Computed values

4H-SiC, point defect Fe_i, net spin 1 μB at charge -1 and 0 μB at charge -2 by DD-r2SCAN (remark: such values missed their lab check) → Eem^vert (e⁻ capture, initial q = -1) 0.08 eV, vertical defect-to-conduction-band transition energy, initial charge -2 0.76 eV, vertical photoluminescence energy for hole capture at charge -2 2.74 eV, vertical optical ionization energy, hole to the valence band, initial charge state -1 3.42 eV
monoclinic HfO2 (space group P21/c), V_O–Zr_Hf complex, on the O site with 3 Hf neighbours at a mean 2.08 Å, net spin 0 μB at charge +2 and 1 μB at charge +1 by HSE06 hybrid DFT (remark: the host also self-traps holes; such energies were too low in their lab check) → vertical photoluminescence energy for hole capture at charge +1 2.38 eV, vertical optical ionization energy, hole to the valence band, initial charge state +2 4.80 eV
alpha-Al2O3 (space group R-3c), point defect Se_O, net spin 0 μB at charge +6 and 1 μB at charge +5 by DD-r2SCAN (remark: it has rearranged away from the named sites; an unsure charge correction; such values missed their lab check) → Eem^vert (e⁻ capture, initial q = +6) 6.07 eV, vertical optical ionization energy, hole to the valence band, initial charge state +6 4.08 eV
quartz (SiO2) (space group P3221), point defect Re_Si, net spin 1 μB at charge 0 and 2 μB at charge -1, in a metastable form at charge -1 by HSE06 hybrid DFT (remark: such energies were too low in their lab check) → Eem^vert (e⁻ capture, initial q = 0) 0.52 eV, vertical defect-to-conduction-band transition energy, initial charge -1 3.37 eV, vertical photoluminescence energy for hole capture at charge -1 4.45 eV, vertical optical ionization energy, hole to the valence band, initial charge state 0 7.30 eV
monoclinic ZrO2, point defect Os_Zr, net spin 3 μB at charge +1 and 2 μB at charge 0 by HISS (remark: the host also self-traps holes; such values missed their lab check) → vertical photoluminescence energy for hole capture at charge 0 2.23 eV, vertical optical ionization energy, hole to the valence band, initial charge state +1 4.08 eV
diamond-cubic Ge (space group Fd-3m), Cr on Ge's site, net spin 2 μB at charge 0 and 3 μB at charge -1 by HSE06 hybrid DFT (remark: may be a broken-symmetry spin state; such energies were too low in their lab check) → Eem^vert (e⁻ capture, initial q = 0) 0.32 eV, vertical defect-to-conduction-band transition energy, initial charge -1 0.58 eV, vertical photoluminescence energy for hole capture at charge -1 0.22 eV, vertical optical ionization energy, hole to the valence band, initial charge state 0 0.47 eV
GaN, V_Ga–F_N complex, net spin 2 μB at charge +1 and 1 μB at charge 0 by DD-r2SCAN (remark: the spin is unsure; such values missed their lab check) → Eem^vert (e⁻ capture, initial q = +1) 1.64 eV, vertical defect-to-conduction-band transition energy, initial charge 0 2.86 eV, vertical photoluminescence energy for hole capture at charge 0 0.83 eV, vertical optical ionization energy, hole to the valence band, initial charge state +1 2.05 eV
beta-Si3N4 (space group P63/m), interstitial C, net spin 1 μB at charge -1 and 0 μB at charge -2, in a metastable form at charge -2 by r2SCAN meta-GGA (remark: such energies were too low in their lab check) → Eem^vert (e⁻ capture, initial q = -1) 0.91 eV, vertical defect-to-conduction-band transition energy, initial charge -2 3.45 eV, vertical photoluminescence energy for hole capture at charge -2 1.54 eV, vertical optical ionization energy, hole to the valence band, initial charge state -1 4.08 eV
diamond cubic Si (space group Fd-3m), interstitial Tc, net spin 1 μB at charge 0 and 2 μB at charge -1 by DD-r2SCAN (remark: such values missed their lab check) → Eem^vert (e⁻ capture, initial q = 0) 0.25 eV, vertical defect-to-conduction-band transition energy, initial charge -1 0.29 eV, vertical photoluminescence energy for hole capture at charge -1 0.86 eV, vertical optical ionization energy, hole to the valence band, initial charge state 0 0.89 eV
AlN, point defect Cd_Al, net spin 2 μB at charge +1 and 1 μB at charge 0 by r2SCAN meta-GGA (remark: such energies were too low in their lab check) → Eem^vert (e⁻ capture, initial q = +1) 4.48 eV, vertical optical ionization energy, hole to the valence band, initial charge state +1 0.42 eV